r2SCAN + SOC gives holes in AlPSe4 (P-42c) a max. power factor/τ (Seebeck magnitude ≥ 100 μV/K, T = 300 K) of 3.5 ×10¹⁰ W/(m K² s).
HSE06 + SOC predicts that holes in cesium uranyl chloride (C2/m) (remark: The holes are so heavy that they may hop rather than move in bands, which the calculation assumes) has a maximum PF/τ at room temperature of 10 ×10¹⁰ W/(m K² s), a maximum PF/τ at 600 K of 12 ×10¹⁰ W/(m K² s) and a maximum PF/τ at 900 K of 13 ×10¹⁰ W/(m K² s).
HSE06 + SOC predicts that holes in Ca2YNbO6 (P21/c) has a maximum PF/τ at 600 K of 27 ×10¹⁰ W/(m K² s) and a maximum PF/τ at 900 K of 28 ×10¹⁰ W/(m K² s).
HSE06 + SOC gives holes in CuHg$_2$BSe$_4$ (I$\bar{4}$) a max. power factor/τ (Seebeck magnitude ≥ 100 μV/K, T = 300 K) of 6.8 ×10¹⁰ W/(m K² s).
r2SCAN + SOC gives n-type carriers in 8H-silicon carbide (P6$_3$mc) a maximum PF/τ at room temperature of 9.2 ×10¹⁰ W/(m K² s), a maximum PF/τ at 600 K of 29 ×10¹⁰ W/(m K² s) and a maximum PF/τ at 900 K of 48 ×10¹⁰ W/(m K² s).
r2SCAN + SOC predicts that n-type carriers in Bi$_5$Nb$_3$O$_{15}$ (Pnc2) has a maximum PF/τ at room temperature of 5.2 ×10¹⁰ W/(m K² s), a maximum PF/τ at 600 K of 10 ×10¹⁰ W/(m K² s) and a maximum PF/τ at 900 K of 15 ×10¹⁰ W/(m K² s).
HSE06 + SOC gives holes in tetragonal PdO (P42/mmc) a max. power factor/τ (Seebeck magnitude ≥ 100 μV/K, T = 300 K) of 5.8 ×10¹⁰ W/(m K² s).
r2SCAN + SOC gives holes in rubidium lithium molybdate (Cc) (remark: The holes are so heavy that they may hop rather than move in bands, which the calculation assumes) a maximum PF/τ at room temperature of 8.1 ×10¹⁰ W/(m K² s), a maximum PF/τ at 600 K of 8.4 ×10¹⁰ W/(m K² s) and a maximum PF/τ at 900 K of 8.0 ×10¹⁰ W/(m K² s).
r2SCAN + SOC gives holes in 4H-germanium (P6$_3$/mmc) (remark: The undoped crystal's own electrons and holes change the coefficient by 10 μV/K or more up to 10¹⁸ per cm³ at 300 K, up to 10¹⁹ at 600 K and up to 10²⁰ at 900 K, and the second set's often at heavier doping and lower temperature too. Those values, of which some even have their sign reversed, hang on the gap, and on giving electrons and holes the same relaxation time. r2SCAN usually makes a gap too narrow. HSE06 gives these bands a gap of 0.53 eV) a max. power factor/τ (Seebeck magnitude ≥ 100 μV/K, T = 900 K) of 25 ×10¹⁰ W/(m K² s).
r2SCAN + SOC gives holes in W$_2$MoSe$_4$S$_2$ (P3m1) (remark: The undoped crystal's own electrons and holes change the coefficient by 10 μV/K or more up to 10¹⁸ per cm³ at 600 K and up to 10¹⁹ at 900 K, and the second set's often at heavier doping and lower temperature too. Those values, of which some even have their sign reversed, hang on the gap, and on giving electrons and holes the same relaxation time. r2SCAN usually makes a gap too narrow. HSE06 gives these bands a gap of 0.84 eV) a maximum PF/τ at room temperature of 3.3 ×10¹⁰ W/(m K² s), a maximum PF/τ at 600 K of 9.9 ×10¹⁰ W/(m K² s) and a maximum PF/τ at 900 K of 21 ×10¹⁰ W/(m K² s).
HSE06 + SOC gives holes in AgMgAlF6 (P-31c) (remark: The holes are so heavy that they may hop rather than move in bands, which the calculation assumes) a maximum PF/τ at room temperature of 22 ×10¹⁰ W/(m K² s).
r2SCAN + SOC gives holes in La2Si2O7 (P21/c) a maximum PF/τ at room temperature of 8.3 ×10¹⁰ W/(m K² s).
r2SCAN + SOC predicts that n-type carriers in C$_2$H$_{10}$Ce$_2$F$_{10}$N$_2$ (C2/c) (remark: The electrons are so heavy that they may hop rather than move in bands, which the calculation assumes) has a maximum PF/τ at room temperature of 1.3 ×10¹⁰ W/(m K² s), a maximum PF/τ at 600 K of 0.98 ×10¹⁰ W/(m K² s) and a maximum PF/τ at 900 K of 0.78 ×10¹⁰ W/(m K² s).
r2SCAN + SOC gives electrons in As2Te2S (R-3m) (remark: The undoped crystal's own electrons and holes change the coefficient by 10 μV/K or more up to 10¹⁸ per cm³ at 600 K and up to 10¹⁹ at 900 K, and the second set's often at heavier doping and lower temperature too. Those values hang on the gap, and on giving electrons and holes the same relaxation time. r2SCAN usually makes a gap too narrow. HSE06 gives these bands a gap of 0.81 eV) a max. power factor/τ (Seebeck magnitude ≥ 100 μV/K, T = 600 K) of 56 ×10¹⁰ W/(m K² s).
r2SCAN + SOC predicts that electrons in beta-CdP2 (P43212) has a maximum PF/τ at room temperature of 8.8 ×10¹⁰ W/(m K² s), a maximum PF/τ at 600 K of 18 ×10¹⁰ W/(m K² s) and a maximum PF/τ at 900 K of 32 ×10¹⁰ W/(m K² s).
r2SCAN + SOC gives n-type carriers in C$_8$H$_{10}$K$_2$N$_2$Zn (C2/c) a maximum PF/τ at room temperature of 7.1 ×10¹⁰ W/(m K² s), a maximum PF/τ at 600 K of 8.4 ×10¹⁰ W/(m K² s) and a maximum PF/τ at 900 K of 10 ×10¹⁰ W/(m K² s).